r2SCAN+rVV10 predicts that one Cs atom on free-standing monolayer h-BN with a 21.8° tilt boundary of pentagons and heptagons, with N-N bonds (remark: not checked against measurements) has an Eb for penetration through the sheet, from the most stable site of 9.80 eV.
r2SCAN+rVV10 predicts that single Sc atom on unsupported 1H-phase MoTe₂ monolayer with one Mo atom removed (remark: not checked against measurements; leaving the opening costs more) has an Eb for penetration through the sheet, from the most stable site of 4.53 eV.
rev-vdW-DF2 on r2SCAN+rVV10 geometries predicts that one Zr atom on free-standing monolayer 1H-MoTe2 with O in place of one Te of the upper face (remark: not checked against measurements; assumes that the spin changes freely; at its deepest site the atom has taken the place of one Mo, which it pushed off) has an Eb for penetration through the sheet, from the most stable site of 4.13 eV.